Simulation summary

crystal, space group, functional, remark, result
AlMnRuTi, F-43m, r²SCAN, -, density 6.86 g/cm³; energy above competing phases 16 meV/atom; cohesive energy 5.03 eV/atom; states at Fermi level 0.48 per eV per atom
LiCuFeAlO4, P3m1, r2SCAN+U, -, energy of formation -2.1 eV per atom
Cd2Ru4Sc6Zn3Zr3, P-3m1, r2SCAN+rVV10, -, energy of formation -0.5 eV per atom
FeMn3N4Ti, Cmm2, r²SCAN, the magnetic order is undecided, largest atomic moment 3.32 μB; magnetisation 0.00 T